DFT results

| Formula | Space group | Theory | Mean interband ε2 from 800 to 2500 nm |
|---|---|---|---|
| Au4Mg2SnY | R-3m, #166 | DFT (r2SCAN) | 41 |
| NiPS | Pmn2_1, #31 | DFT (r2SCAN) | 25 |